Simulation summary

compound & space group & system & method & remark & result & lab value \\
\hline
AlIn$_{4}$Rh$_{5}$ & P2/m & - & r²SCAN & - & mass per unit volume 10.48 g/cm3; energy above the convex hull of competing phases 29 meV/atom; energy of cohesion 4.66 eV/atom; D(E$_{F}$) 0.27 per eV per atom & - \\
AlNaS$_{2}$ & R-3m & - & r2SCAN+rVV10 & - & net spin moment 0.00 μB/atom & - \\
Bi$_{2}$O$_{4}$Sr & P4$_{2}$/mbc & - & r2SCAN+rVV10 & - & mass per unit volume 6.30 g/cm3; energy above the convex hull of competing phases 133 meV/atom; energy of cohesion 4.37 eV/atom & Bi2O4Sr (C2/m): density = 7.392 g/cm³ (from XRD lattice parameters) \\
In2Ta3S6 & P-62m & (0001) surface & r²SCAN & on (0001), next to In & r2SCAN H$_{2}$(g) dissociative chemisorption barrier 2.36 eV; transition-state energy E$_{TS}$ for dissociative adsorption of H$_{2}$ (r²SCAN) 2.36 eV; r²SCAN co-adsorption energy of adjacent H$_{2}$ fragments 0.94 eV & - \\
Ca$_{3}$Li$_{3}$Mg$_{17}$Nd$_{3}$Zn$_{3}$ & R3m & - & r²SCAN & 4f moments left out; the magnetic order is undecided & maximum atomic magnetic moment μ$_{max}$ 0.06 Bohr magnetons; saturation magnetic polarisation J$_{s}$ 0.01 T; spin polarization ratio at the Fermi energy (absolute value) 0.00 %; ferromagnetic stabilization energy relative to the lowest competing magnetic order 4 meV per magnetic atom & - \\
palladium dioxide & Pnnm & - & r2SCAN+rVV10 & - & heat of formation -0.48 eV/atom & - \\
Cd(OH)Cl & R3m & - & r2SCAN+rVV10, without spin-orbit coupling, over all directions & - & m$_{e}$* 0.33 m₀ & - \\
AuGe$_{4}$Ni$_{3}$ & Pm & - & r²SCAN & - & average volume per atom 14.9 Å^3/atom & - \\
Au$_{2}$CdO$_{4}$ & I4$_{1}$/a & - & HSE06 & - & computed smallest direct band-gap energy E$_{g}$,dir 2.98 eV & - \\
AsS$_{4}$Sc$_{5}$(105) & Immm & - & r2SCAN+rVV10 & - & WF 2.95 eV & - \\
Co$_{5}$Ni$_{3}$Pt$_{7}$ & I4mm & - & r²SCAN & - & maximum atomic magnetic moment μ$_{max}$ 2.21 Bohr magnetons; saturation magnetic polarisation J$_{s}$ 0.91 T; spin polarization ratio at the Fermi energy (absolute value) 64 %; ferromagnetic stabilization energy relative to the lowest competing magnetic order 8 meV per magnetic atom & - \\
Al$_{7}$Cu$_{15}$Ga$_{8}$SrTe$_{32}$Zn(1-10) & P1 & - & r²SCAN & - & surface formation energy 0.34 J/m^2 & - \\
Al$_{3}$CuLa$_{4}$O$_{12}$ & R-3c & - & r²SCAN & - & mass per unit volume 6.67 g/cm3; energy above the convex hull of competing phases 29 meV/atom; energy of cohesion 6.47 eV/atom & - \\
O$_{6}$PbSn$_{2}$ & P4$_{2}$/mnm & - & HSE06 & - & computed E$_{gap}$ 1.69 eV & - \\
O$_{6}$Pb$_{2}$TaY & C2/c & - & r²SCAN & - & ionisation energy of a hydrogen-like donor 1.5 meV; donor Bohr radius 68.0 Å; static relative permittivity ε$_{r}$ screening a point charge 73.4 & - \\
C$_{4}$CrTi$_{3}$ & R-3m & - & r²SCAN & - & mass per unit volume 5.18 g/cm3; energy of cohesion 6.69 eV/atom; D(E$_{F}$) 0.201 per eV per atom & - \\
B$_{3}$W$_{2}$ & Cmcm & - & r²SCAN & - & computed E$_{gap}$ 0.00 eV & - \\
CsAlAs2S5 & P1 & Ge on As's site & r2SCAN, against HSE06's band edges & - & defect acceptor level above the valence band edge 1.53 eV; deepest defect level measured from the nearest band edge 1.28 eV & - \\
Mg2Zr3Sb3 & P63/mcm & - & r2SCAN+rVV10 & - & heat of formation -0.47 eV/atom & - \\
WC-type molybdenum mononitride & P-6m2 & - & r²SCAN & - & heat of formation -0.41 eV/atom & MoN (phase not stated): formation enthalpy = -70 kJ/mol \\
SrSnTe2 & Pm & (001) surface & r²SCAN & may be polar & surface formation energy 0.30 J/m^2 & - \\
Al$_{3}$Bi$_{2}$C$_{5}$CdZr$_{4}$ & P-6m2 & - & r²SCAN & - & heat of formation -0.57 eV/atom & - \\
AgF$_{3}$Zn & Pnma & - & HSE06 & - & computed smallest direct band-gap energy E$_{g}$,dir 3.65 eV; mass per unit volume 5.98 g/cm3; energy above the convex hull of competing phases -5 meV/atom & - \\
Ta17Se4S3 & P4mm & - & r²SCAN & - & mass per unit volume 13.27 g/cm3; energy above the convex hull of competing phases 105 meV/atom; energy of cohesion 6.87 eV/atom; D(E$_{F}$) 0.51 per eV per atom & - \\